Computed values

isolated Sb adatom on clean Ta-terminated θ-TaN(0001), unreacted on the surface by RPBE (remark: the same calculation in r2SCAN+rVV10 missed its lab check) → binding energy relative to the free atom (positive = bound) 4.39 eV
single Co adatom on 1L-MoTe2, unreacted on the surface by r2SCAN+rVV10 (remark: this method missed its lab check; an atom lies within the surface) → binding energy relative to the free atom (positive = bound) 3.43 eV